Ba₂TiVO₆ in C2/c by PBE+U -> total magnetic moment per atom 0.0 μB/atom
iron(II) telluride (FeTe) in P6₃/mmc, on the lattice of MnTe by PBEsol -> total magnetic moment per atom 0.0 μB/atom
CsMnAuF6 in Imma by PBE+U -> total magnetic moment per atom 0.4 μB/atom
PdCrO₂ in C2/m, +3% biaxial strain in the (001) plane, other dimensions held by PBE -> total magnetic moment per atom 0.0 μB/atom
manganese(II) selenide (MnSe) in Cmc2₁ by PBE -> total magnetic moment per atom 0.0 μB/atom
Ca₃TiCAs₂ in P6̄m2 by r2SCAN (remark: not the ground state) -> total magnetic moment per atom 0.2 μB/atom
kappa-Fe3AlC in Pm-3m by r2SCAN -> total magnetic moment per atom 1.1 μB/atom
TiYAl₂O₆ in Imm2 by AM05 -> total magnetic moment per atom 0.1 μB/atom